Computed values

formula  space group  case  method  result
BeCd$_4$Se$_5$  I-4  As incorporated on the Se sublattice (next to 4 Cd), sublattice concentration 1/15  r2SCAN  lattice constant a 9.386 Å; c 5.899 Å; mean dopant-site bond length (CN = 4) 2.607 Å; ΔV$_{atom}$/V$_{atom}$ 0.040 %
VCo$_3$Si$_5$  I-4m2  -  r2SCAN  lattice constant a 3.762 Å; c 16.21 Å
B1 GaN  -  Ru incorporated on the Ga sublattice, sublattice concentration 1/16  r2SCAN  lattice constant a 4.226 Å; mean dopant-site bond length (CN = 6) 2.138 Å; ΔV$_{atom}$/V$_{atom}$ 0.646 %
SrLaAs$_2$O$_8$  I-4  Si incorporated on the As sublattice (site 1 of 2), sublattice concentration 1/4  r2SCAN  lattice constant a 5.197 Å; c 11.97 Å; mean dopant-site bond length (CN = 4) 1.634 Å; ΔV$_{atom}$/V$_{atom}$ -0.913 %
chalcostibite CuSbS$_2$  -  Ti incorporated on the Cu sublattice, Ti doping level: 25%  r2SCAN  lattice constant a 6.310 Å; unit-cell parameter b 3.808 Å; c 14.16 Å; mean dopant-site bond length (CN = 4) 2.393 Å; ΔV$_{atom}$/V$_{atom}$ 1.135 %
Mg$_3$AuZn$_8$  Cm  -  r2SCAN  lattice constant a 8.833 Å; unit-cell parameter b 5.100 Å; c 8.821 Å
Co2Pd7Ni5  P3m1  Ag substituting for Ni (site 5 of 5), 6.67% Ag  r2SCAN  lattice constant a 2.686 Å; c 29.69 Å; mean dopant-site bond length (CN = 12) 2.700 Å; ΔV$_{atom}$/V$_{atom}$ 1.245 %
Te  Pm-3m  substitutional Se, sublattice concentration 1/64  r2SCAN  lattice constant a 3.185 Å; mean dopant-site bond length (CN = 6) 3.124 Å; ΔV$_{atom}$/V$_{atom}$ -0.454 %